Computed values

uranyl metaborate [C2], two-dimensional crystal, thickness of 2 layers / HSE06+D3(BJ) / calculated smallest direct gap: 4.861 eV
GaAl<sub>3</sub>N<sub>2</sub>P<sub>2</sub> [P3m1], (11-20) surface plane, film 8.7 angstroms in thickness / HISS / calculated smallest direct gap: 2.326 eV
TlCuTiTe<sub>3</sub> [P2<sub>1</sub>/m], (010) surface plane, film 3.9 angstroms in thickness / r2SCAN+SOC / calculated smallest direct gap: 1.087 eV
Cu<sub>2</sub>HfS<sub>3</sub> [P2<sub>1</sub>/m] / DFT (r2SCAN) / calculated smallest direct gap: 0.811 eV